1. C16H17ClO4 (P-1): r2SCAN+rVV10 electron mass (at 5° from c) 3.3 m_e, electron mass (at 11° from [1−10]) 6.2 m_e, electron mass (at 15° from [11−1]) 17 m_e
2. Br7Mn3S (P3): r2SCAN+U+rVV10 electron mass (in the ab plane) 2.6 m_e, electron mass (along c) 2.7 m_e
3. lithium manganese chromium fluoride Li2MnCrF6 (P1): r2SCAN+U electron mass (at 14° from c) 7.9 m_e, electron mass (at 15° from a) 12 m_e
4. lead plutonium oxide PbPu2O6 (C2/m): r2SCAN electron mass (along b) 37 m_e
5. C12H30N4O4 (P-1): r2SCAN+rVV10 electron mass (at 13° from a) 1.2 m_e, electron mass (at 11° from [01−1]) 3.4 m_e, electron mass (at 25° from the normal to the ac plane) 7.4 m_e
6. C10H8CdClN3O2 (P-1): r2SCAN+rVV10 electron mass (at 14° from b) 1.5 m_e, electron mass (at 16° from the normal to the bc plane) 4.7 m_e, electron mass (at 7° from c) 15 m_e
7. BeBr2H2 (C2/c): r2SCAN+rVV10 electron mass (along a) 0.35 m_e, electron mass (along b) 0.35 m_e
8. AlGeLaO5 (C2/c): r2SCAN electron mass (at 11° from the normal to the ab plane) 0.43 m_e, electron mass (along b) 0.44 m_e, electron mass (at 11° from a) 0.47 m_e
9. CoCr3O16P4 (Pm): r2SCAN+U electron mass (along a) 10 m_e
10. Ga2NiO6Te (C2/c): r2SCAN+U electron mass (along b) 2.2 m_e, electron mass (at 24° from [10−1]) 2.4 m_e, electron mass (at 12° from [101]) 2.7 m_e
11. Cs3Ce2ScTe6 (C2/m): r2SCAN+rVV10 electron mass (at 5° from the normal to the bc plane) 1.8 m_e, electron mass (along b) 1.8 m_e, electron mass (at 5° from c) 2.0 m_e
12. C20H14N4 (P-1): r2SCAN+rVV10 electron mass (at 7° from c) 2.1 m_e, electron mass (at 8° from the normal to the bc plane) 9.5 m_e, electron mass (at 8° from b) 24 m_e